DFT results

With RPBE on rescaled r2SCAN geometries, we obtain for cleavage fracture on a (111) plane decorated with In_Cu substitutional defects in Cu (copper) (Fm-3m) (Γ_In = 6.03 nm⁻² (1 per 3 primitive 2D cells), cell charge q = 0, cleaved between atomic planes spaced by 2.06 Å) (remark: the same calculation in r2SCAN missed its lab check) a change in relaxed work of separation per In atom (bulk-to-surface segregation energy, negative if embrittling) of -1.02 eV and a relative change in relaxed W_sep vs. the pure crystal of -42.0 %.